[r2SCAN+rVV10] Si(111), with one H on each top Si atom, band of the skeletal bend at N bonded to two C and Hf (mixed with the skeletal bend at Hf bonded to three N and Si; 3 modes per cell) at the reacting site after the step Si-H* + Hf(NEtMe)4 → Si-Hf(NEtMe)3* + HNEtMe, 1.2 nm² cell (remark: the product may have lower forms): ν̃_harm of the band's lowest-wavenumber component = 415 cm-1, harmonic wave number of the uppermost mode in the band = 423 cm-1